Computed values

KNaTaNbO6 (space group Pmm2) by DFT (PBE) (remark: doubtful: the cell and its end members may not have kept one structure) → mixing energy relative to K₂TaNbO₆ and Na₂TaNbO₆ in the P4mm structure 2.126 meV atom⁻¹